DFT results

## AgAs2 (P21/c)
r²SCAN results
atomic volume: 22.9 Å³/atom

## ZnTeO₄ (P2/c, no. 13)
HSE06 with spin-orbit coupling results
ΔEg (smallest vertical gap minus band gap, HSE06 with SOC): 0.32 eV
decrease in the HSE06 bandgap on including SOC: -0.01 eV

## Fe₈N (Fm-3m, no. 225)
r²SCAN results
theoretical band gap: 0.00 eV

## Y₂Rh₈Ge₁₂N (Cmm2, no. 35), spin-restricted
r²SCAN results
calculated density: 7.98 g/cm3
cohesive energy per atom: 4.98 eV/atom
total DOS at the Fermi energy: 0.374 per eV per atom